Computed values

compound  space group  case  theory  remark  result
amorphous mixed oxide of indium, gallium and zinc in the atomic proportions 1:3:2  -  O atom (bonded to 2 In, 1 Ga and 1 Zn; 3.35 Å from the defect) at interstitial H (charge -1; as H on metal; nearest metals Zn at 1.6 Å, In at 2.1 Å, Ga at 2.4 Å, Ga at 3.1 Å and Ga at 3.2 Å)  LAK on r²SCAN geometries  such values missed their lab check; a learned potential made the glass; usually not the lowest form at this charge; includes a lasting rearrangement of the glass; the sign means little, as η is near 1  ¹⁷O C_Q -3.76 MHz
isolated K atom on defective free-standing ML 1H-WS2 (one V_S, upper S sublayer)  -  -  HSE06+rVV10 on r²SCAN+rVV10 geometries  the same calculation in r2SCAN+rVV10 missed its lab check  binding energy at the most stable site, relative to the free atom (positive = bound) 2.65 eV; saddle-point energy for passing through, measured from the free-atom limit 8.43 eV; ΔE_min (ref. adatom on pristine sheet) -1.25 eV; energy of the penetration transition state referenced to the adatom on the pristine sheet 9.83 eV
scandium trialuminide  #221  freestanding 0.61-nm-thick (100)-oriented thin film, conduction along [010] at 300 K, decomposed by atomic-sphere projection, ordered array of 6 chlorine adatoms per nm² on the upper face of 3 atomic layers ending in aluminum on both sides  r2SCAN  -  proportion of the total ballistic conductance G_bal in the chlorine adlayer 6.4 %; fraction of the ballistic conductance carried by layer 1 from the top (Al) 17.7 %; fraction of the ballistic conductance carried by layer 2 from the top (Al/Sc) 48.3 %; fraction of the ballistic conductance carried by layer 3 from the top (Al) 27.7 %
rhodium aluminide  #221  freestanding 1.05-nm-thick (110)-oriented thin film, 5 layers of atoms, upper face decorated with ordered hydrogen adatoms (8 nm⁻²), J ∥ [001], T = 300 K  r2SCAN  not checked against measurements  ballistic Landauer conductance per width 7.40 G₀/nm; ballistic Landauer conductance per cross-sectional area G/A 0.545 ×10¹⁵ S/m²; ratio of ballistic conductance per cross-sectional area to that of the bulk 1.16; σ/σ_bulk (same constant τ) 1.06; ballistic conductance relative to the clean film along the same crystal direction 0.820
uncovered (100) face of copper  -  N atom (bonded to 2 C, and to Cu of the surface) of intact adsorbed pyridine, at a coverage of 0.99/nm²  RPBE ΔSCF on r²SCAN+rVV10 geometries  not checked against measurements  core-level N 1s binding-energy shift (relative to N bonded to 2 C in gaseous pyridine, after adding the adsorbate-free surface's work function) -2.10 eV
the fcc Cu(111) / 6.8 O atoms per nm² / hcp Ru(0001) junction  -  listed from the bottom up, matched at 13:12 surface cells, strained by up to 1.4%, each crystal's close-packed rows turned from the last one's by 16°  LAK + Landauer transport  the same calculation in r2SCAN missed its lab check on sharp joins of pure metals; an idealized interface; a lower structure may exist  resistance–area product (RA) 1.36 fΩ m²; mean electron reflection probability for incidence from the lower Cu 57.2 %; mean reflection coefficient for electrons arriving from the top Ru layer 72.6 %; conductance per area from the Landauer formula 0.4762 ×10¹⁵ S/m²
gas-phase ion-pair formation e⁻ + Hf(NEt2)4 → Hf(NEt2)3⁺ (rearranged) + NEt2⁻ + e⁻  -  -  PBE0-D3(BJ)//ωB97X-D3(BJ)  not checked against measurements  thermodynamic energy threshold E_thr at 0 K 7.94 eV
(110) surface of α-PbO2-type (Pbcn) SnO2  -  bare, lowest termination found  r²SCAN+rVV10  not checked against measurements  surface energy 1.72 J/m²
an isolated pair of neutral H and Kr atoms  -  lowest electronic state found, the interaction energy over the bare nuclei's repulsion  scalar-relativistic r²SCAN  not checked against measurements  V(r)/[Z₁Z₂e²/(4πε₀r)] at a separation of 2 Å 0.00145; V(r)/[Z₁Z₂e²/(4πε₀r)] at a separation of 2.2 Å 0.000796; V(r)/[Z₁Z₂e²/(4πε₀r)] at a separation of 2.4 Å 0.000407; V(r)/[Z₁Z₂e²/(4πε₀r)] at a separation of 2.6 Å 0.000180
slab model of the tetragonal HfO2 (100) surface (P42/nmc, free-standing, 10 cation layers)  -  pristine surface, indexed using lattice parameters 3.6, 3.6 and 5.2 Å  PBEsol on r²SCAN+rVV10 geometries  not checked against measurements  bulk energy of the parent phase with respect to monoclinic P21/c bulk 134.8 meV per cation
Ta3Ni2Si  Fd-3m  r2SCAN structure  r²SCAN + spin-orbit coupling + Boltzmann transport with a constant relaxation time  the same calculation in r2SCAN missed its lab check on Hall coefficients for a constant mean free path; the mean Hall coefficient's sign depends on the scattering that is assumed  low-field Hall coefficient R_0 at T = 295 K 7.95 ×10⁻¹⁰ m³/C
otherwise H-covered 4H-SiC(0001) with bilayer steps  -  reaction C3H8(g) → CH(CH3)2* + H* (dissociative adsorption; CH(CH3)2 goes to the Si atom and H to the C atom) at an atom of a step's edge and a top atom bonded to it (bare C and bare Si), 2.62 nm² cell  HSE06-D3(BJ)//r²SCAN+rVV10  not checked against measurements  adsorption energy of the reactant before it reacts (negative values mean binding) -0.48 eV; product energy referenced to the separated reactants -2.83 eV